At the optB88-vdW level, a sheet of LaTlI shows an electron affinity of 3.90 eV.
According to SCAN, the (100) facet of RbNaO (space group P4/nmm, #129) (t_film = 4.0 Å) has a computed minimum direct band gap of 1.072 eV.